{"compound": "gaseous Nb(O)Me3⁺", "system": "doublet, cation of: trimethyloxoniobium", "method": "ωB97X-D3(BJ)", "zero-point energy EZP [eV]": 2.845}
{"compound": "cubic tungsten", "space_group": "Im-3m", "system": "in hydrostatic tension", "method": "r²SCAN", "remark": "past the first instability in r2SCAN", "d_min(W–W) at peak stress (neighbor pairs of the unstrained lattice) [Å]": 3.18, "longest W–W bond length at peak stress (bonds as defined in the unstrained crystal) [Å]": 3.67}
{"compound": "zincblende gallium(III) arsenide", "system": "V_Ga–N_As center, charge -2, spin 1/2, about C1 symmetry, nucleus: As with 4 Ga at 2.45 to 2.50 Å, 4.16 Å from the atom with the most spin", "method": "HSE06", "remark": "the isotropic part lacks core polarization; in a test radical the isotropic part was over 25% off the all-electron value", "principal HFCC A(⁷⁵As), smallest in magnitude [MHz]": 6.63, "principal HFCC A(⁷⁵As), intermediate in magnitude [MHz]": 7.66, "largest-magnitude principal value of the ⁷⁵As hyperfine tensor [MHz]": 57.2}
{"compound": "monoclinic IGZO", "space_group": "P2/m", "system": "O_i–Al_Ga center, Ga and Zn ordered in rows, charge +1, spin 1/2, about Cs symmetry, nucleus: In with 6 O at 2.16 to 2.24 Å, 4.62 Å from the atom with the most spin", "method": "PBEsol on HSE06 geometries", "NQCC of ¹¹⁵In [MHz]": 180, "Voronoi spin population of the atom [electrons]": -0.001}
{"compound": "SiMe4 adsorbed on bare anatase TiO2(101)", "system": "coverage 0.86 per nm², intact", "method": "r2SCAN+rVV10", "remark": "not checked against measurements", "ΔE_ads (negative means binding) [eV]": -0.66}
{"compound": "the reaction CH3NCCH2* + O* → CH2CNCH2* + OH* on Cu(111)", "method": "rev-vdW-DF2", "remark": "this method missed its lab check", "activation barrier from reactants adsorbed at infinite separation [eV]": 0.65}
{"compound": "the gas-phase dissociative electron attachment e⁻ + PtO(OH) → Pt(OH) + O⁻", "method": "ωB97M-V//ωB97X-D3(BJ)", "remark": "not checked against measurements; unsure, as CCSD(T) disagrees", "reaction threshold energy from thermochemistry at 0 K [eV]": 2.64}
{"compound": "freestanding (101)-oriented HfO2 thin film 8 cation layers thick, cut from the ferroelectric orthorhombic Pca2_1 phase", "system": "polar axis c, with 3 × (O added as a peroxide) on each face per 36 Å² cell", "method": "r2SCAN+rVV10", "remark": "not checked against measurements; it may have no barrier to the lower form; only metastable", "vacuum level of the positively polarized surface relative to the negatively polarized surface [eV]": -2.88, "Δ(E_vac − E_VBM) relative to the bare film (bulk VBM, mean of the two faces) [eV]": 1.21}
{"compound": "single nickel atom on the TiN(111) surface capped by a full NH monolayer at the lattice sites of the next nitrogen layer", "system": "unreacted with the surface", "method": "RPBE", "remark": "the same calculation in r2SCAN+rVV10 missed its lab check; an idealized termination", "adatom binding energy Eb, free-atom reference (positive = bound) [eV]": 2.32}
{"compound": "Si(100)-(2×1):H,OH in which every dimer carries one OH and one H and every OH sits on the same side of the row", "system": "etch step (*Si)2(*SiH)Si(OH) + HBr(g) → (*Si)(*SiH)SiBr(OH) + *SiH (HBr breaking the Si-Si back bond), 1.18 nm² cell", "method": "RPBE//r2SCAN+rVV10", "remark": "not checked against measurements", "ΔE_ads before reaction (negative if bound) [eV]": -0.09, "E(product) − E(separated reactants) [eV]": 0.08}
{"compound": "reaction Ir(MeCp)(chd)(g) + 41/3 O2(g) → Ir(s) + 12 CO2(g) + 25/6 H2(g) + 10/3 H2O(g)", "system": "chd: 1,3-cyclohexadiene", "method": "ωB97M-V with measured sublimation enthalpies", "remark": "this method missed its lab check", "ΔrH(298 K) [eV]": -58.11}
{"compound": "SiCl3F adsorbed on Si-terminated MnP-type RhSi(011) (axes b < a < c)", "method": "detailed balance with unit sticking on r2SCAN+rVV10//rev-vdW-DF2", "remark": "the same calculation in rev-vdW-DF2 missed its lab check on binding energies", "lg(k_des/s⁻¹) at T = 200 °C": 11.5, "lg(k_des/s⁻¹) at T = 300 °C": 12.2, "lg(k_des/s⁻¹) at T = 400 °C": 12.6}